[r²SCAN+rVV10] Cu2O(100) with 5.6 bridging OH per nm² (a model of copper's native oxide), reaction C4H12NOSi* + H2O → C4H13NOSi + OH* at a full inhibitor layer of bis(dimethylamino)dimethylsilane (bound by SiMe2(NMe2)2 + H* → SiC4H12N* + C2H7N; 1.4 per nm²), 1.43 nm² cell: product-state length of the newly formed O–Cu bond = 1.85 Å